{"compound": "Ge3Sn", "space_group": "C2/m, monoclinic", "system": "[001]–[010] shear strain: +3%", "method": "GFN1-xTB (tight binding)", "energy difference ΔE with respect to the unstrained lattice [meV atom⁻¹]": 2.098, "stress in shear [GPa]": 0.795}
{"compound": "SnSi2 (tin silicide)", "space_group": "Cm, monoclinic", "method": "GFN1-xTB (tight binding)", "average volume per atom [A^3/atom]": 24.8}